Within r2SCAN + SOC, monoclinic Tl$_{2}$AgVCl$_{6}$ in No. 12 is found to have an orbital moment μ$_{L}$ of V for spins parallel to [−0.08 0 1] of -0.029 μB.
Within r2SCAN + SOC, tetragonal FeIr$_{6}$Zn in No. 123 is found to have an orbital magnetic moment of iron with spins along c of 0.086 μB and an orbital moment μ$_{L}$ of Fe for spins parallel to the a axis of 0.067 μB.
Within r2SCAN + SOC, Mn2RhAuN in P4/mmm is found to have an orbital magnetic moment of manganese with spins along c of 0.007 μB and an orbital moment μ$_{L}$ of Mn for spins parallel to the a axis of 0.003 μB.
Within r2SCAN + SOC, trigonal Nb$_{3}$Fe$_{7}$CoAl in No. 156 is found to have an orbital magnetic moment of aluminum with spins along c of -0.003 μB and an orbital moment μ$_{L}$ of Al for spins parallel to the a axis of -0.004 μB.
NbCoRh in Ima2 was studied in r2SCAN + SOC, where its orbital magnetic moment of rhodium with spins along c equals 0.004 μB.
monoclinic CoNiIr$_{2}$ in No. 8 was studied in r2SCAN + SOC, where its orbital moment μ$_{L}$ of Co for spins parallel to [1 0 0.84] equals 0.064 μB, its orbital moment μ$_{L}$ of Ni for spins parallel to [1 0 0.84] equals 0.016 μB, its orbital moment μ$_{L}$ of Co for spins parallel to [−0.13 0 1] equals 0.097 μB and its orbital moment μ$_{L}$ of Ni for spins parallel to [−0.13 0 1] equals 0.023 μB.
trigonal SrMn$_{2}$Sb$_{2}$ in No. 164 was studied in r2SCAN + SOC, where its orbital magnetic moment of manganese with spins along c equals 0.011 μB and its orbital moment μ$_{L}$ of Mn for spins parallel to the a axis equals 0.029 μB.
tetragonal YMnIrSi$_{2}$ in No. 119 was studied in r2SCAN + SOC, where its orbital magnetic moment of manganese with spins along the b axis equals 0.057 μB and its orbital moment μ$_{L}$ of Mn for spins parallel to [1 0 −0.06] equals 0.065 μB.
MnRh6Pt in P4/mmm was studied in r2SCAN + SOC, where its orbital magnetic moment of manganese with spins along c equals 0.017 μB and its orbital magnetic moment of manganese with spins along [110] equals 0.016 μB.
orthorhombic EuMgH$_{4}$ in No. 36 was studied in r2SCAN + SOC, where its orbital magnetic moment of europium with spins along c equals -0.069 μB.
Within r2SCAN + SOC, tetragonal VMnRuGa in No. 99 is found to have an orbital magnetic moment of manganese with spins along c of 0.013 μB, an orbital magnetic moment of ruthenium with spins along c of 0.032 μB, an orbital magnetic moment of gallium with spins along c of -0.003 μB and an orbital moment μ$_{L}$ of Mn for spins parallel to the a axis of 0.023 μB.
Within r2SCAN + SOC, rhombohedral Fe$_{3}$Pt in No. 166 is found to have an orbital magnetic moment of iron with spins along c of 0.065 μB, an orbital moment μ$_{L}$ of Fe for spins parallel to the a axis of 0.061 μB and an orbital moment μ$_{L}$ of Pt for spins parallel to the a axis of 0.088 μB.